compound & case & functional & remark & segregation energy from its most stable site in bulk NiAl (negative if bound) (mean per solute atom) [eV] \\
\hline
Cl-doped asymmetric Σ75 (3 $\bar{4}$ 0)/(2 $\bar{1}$1 10) grain boundary (52.2°) in CsCl-type NiAl & lowest configuration found in the search, areal density 3.25 solute atoms/nm² & DFT (PBEsol) & not checked against measurements; the solute changed the boundary's structure; a lower structure may exist & -5.17 \\